{"compound": "TaNbAsP", "space_group": "Imm2", "system": "(100) surface plane, 10.1 Å film", "method": "PBEsol", "avg. NN distance rNN [Å]": 2.487, "z_max − z_min of the slab's atomic positions [Å]": 8.718, "closest atom–atom distance [Å]": 2.360}
{"compound": "PtGa", "space_group": "P213", "system": "(001) surface, 7.5 Å film", "method": "PBE", "avg. NN distance rNN [Å]": 2.566, "z_max − z_min of the slab's atomic positions [Å]": 5.710, "closest atom–atom distance [Å]": 2.531}